r2SCAN ΔSCF on r2SCAN+rVV10 geometries predicts that a surface Ru atom (bonded to H and 12 Ru; 2.1 Å below the adsorbate-free surface's top heavy atom; one of 3 alike) beside intact adsorbed SiH3(NEt2) on Ru(0001)-(1×1)-H with H in all fcc hollows (areal coverage of 0.99 per square nanometer) (remark: its lab check passed, but had no case like this) has a core-level Ru 3d5/2 binding energy (from the Fermi level, calibrated to one measured line) of 280.05 eV, a core-level Ru 3d5/2 binding-energy shift (relative to the substrate's own line) of 0.05 eV, an initial-state part of the Ru 3d5/2 shift (relative to the substrate's own line) of 0.08 eV and a final-state (screening) part of the Ru 3d5/2 shift (relative to the substrate's own line) of -0.03 eV.